First-principles data

## germanium(II) selenide (GeSe), substitutional aluminum impurity at the germanium site in a sheet, Al doping level: 25%
PW91 results
computed E$_{gap}$ (HOMO-LUMO): 0.000 eV

## rhombohedral ordered PbSnSTe$_{0.25}$Se$_{0.75}$ in R3m, #160
DFT (PBE) results
remark: doubtful: so small a gap may close between the k-points
computed E$_{g}$: 0.1 eV